| Crystal | Case | Functional | Remark | Result |
|---|---|---|---|---|
| Cl2 adsorbed on Si(110), with one H on each top Si atom | coverage 0.80 per nm², intact | r2SCAN+rVV10 | at best metastable, as a reacted form is lower in r2SCAN+rVV10 | surface preparation energy (distortion to the adsorption geometry) 0.01 eV; distortion energy of the adsorbate, E$_{dist}$,ads 0.01 eV; adsorbate-slab interaction energy, excluding deformation energies -0.24 eV; nonlocal correlation contribution to the adsorption energy (dispersion) -0.11 eV; adsorption-induced change in zero-point energy 0.01 eV; harmonic wavenumber of the highest-frequency adsorbate mode 472 cm-1 |
| Ni(acac)2 adsorbed on α-cristobalite SiO2(101) with 4.9 single silanols per nm² | coverage 0.61 per nm², intact | r2SCAN+rVV10 | - | surface preparation energy (distortion to the adsorption geometry) 0.44 eV; distortion energy of the adsorbate, E$_{dist}$,ads 0.12 eV; adsorbate-slab interaction energy, excluding deformation energies -2.00 eV; nonlocal correlation contribution to the adsorption energy (dispersion) -0.63 eV |